Simulation summary

compound	system	functional	surface relaxation Δz of the outer Si atoms (relative to the slab center, outward positive) [angstrom]
high quartz (SiO$_{2}$)	(11$\bar{2}$0) surface plane, top layer a half layer of Si, then 2 O	r2SCAN	-0.81